A tin atom occupying a nickel lattice site (SnNi) (site 2 of 2) in Ni$_4$MgS$_8$ (R$\bar{3}$m) (1 in 8) was studied in GGA-PBE, where its ΔE$_{sub}$ equals 0.20 eV.
N substituting for O (site 2 of 2) in BaSrTi2O6 (I4mm) (16.7% N) was studied in mBJ, where its net magnetic moment of the simulation cell (spin only) equals 1 μ_B and its maximum local spin moment equals 0.585 μ_B.
Within HSE06@PBE, the (110) surface plane of ZnBeSe$_2$ (I$\bar{4}$2d) (3.9 Å film) is found to have a theoretical energy band gap of 4.03 eV.
Within PBE+D3(BJ), a free-standing 2D crystal of 2H-tin disulfide (P$\bar{3}$m1) (4 layers) is found to have an ionization potential (IP) of 6.62 eV. Measurements on SnS2 (P-3m1) find an ionisation energy of 6.44 eV (single crystal, 300 K, slight surface contamination, possible band bending, XPS).
Within RPBE, the (010) surface plane of Ga$_3$P$_2$Sb (Imm2) (18.2 Å film) is found to have an ionization potential (IP) of 4.39 eV.
CsCNS (Pnma) was studied in HSE06@PBE, where its theoretical E$_g$ (direct) equals 5.515 eV.
Within HSE06@PBE, F substituting for O (site 3 of 4) in CsHSO4 (P21/c) (1 in 16) is found to have a theoretical width of the largest electronic gap close to E$_F$ of 3.263 eV, a theoretical E$_{LUMO}$ − E$_{HOMO}$ of 2.805 eV, a net magnetic moment of the simulation cell (spin only) of 1 μ_B and a maximum local spin moment of 0.242 μ_B.
A neutral Ta vacancy (site 1 of 4) in Ta3CN2 (Pmm2) (24-atom cell, from the pure elements) was studied in GGA-PBEsol, where its defect formation enthalpy ΔH$_f$ equals 5.67 eV.
A free-standing 2D crystal of PbIBr (lead bromide iodide) was studied in HSE, where its EA equals 3.66 eV.
An aluminum atom occupying a silicon lattice site (AlSi) (site 4 of 7) in ordered Ge$_{0.125}$Si$_{0.875}$ (Cm) (3.57% Al) was studied in r²SCAN, where its unit cell dimension a equals 12.87 Å, its lattice constant b equals 3.875 Å, its lattice parameter c equals 6.717 Å, its average bond length at the dopant site (4 nearest neighbors) equals 2.436 Å and its relative variation of the volume per atom equals 0.848 %.
The (100) surface plane of VNbBi$_2$O$_8$ (I$\bar{4}$m2) (3.7 Å film) was studied in r²SCAN, where its surface energy γ equals 0.41 J m-2.
The (100) surface plane of ordered Mg$_{0.2}$Hg$_{0.8}$Te (I$\bar{4}$m2) (4.6 Å film) was studied in GGA-PBE, where its EA equals 3.44 eV.
The (110) surface plane of FeAl (iron monoaluminide) (Pm$\bar{3}$m) (10.1 Å film) was studied in MS2 (remark: doubtful: it includes the strain energy of another functional's geometry), where its surface energy γ equals 1.84 J m-2.
Within GGA-PBE, the (11$\bar{2}$0) surface plane of InAlO$_3$ (R3c) (7.8 Å film) is found to have an EA of 4.84 eV.
Within GGA-PBEsol, the (10$\bar{1}$0) surface plane of MoTaN$_2$ (P$\bar{3}$m1) (9.9 Å film) is found to have a surface energy γ of 2.31 J m-2.
Within rSCAN, a free-standing 2D crystal of CrCl$_3$ (chromium(III) chloride) (C2/m) (2 layers) (remark: doubtful: it includes the strain energy of another functional's geometry) is found to have a cleavage energy of 0.01 J m-2.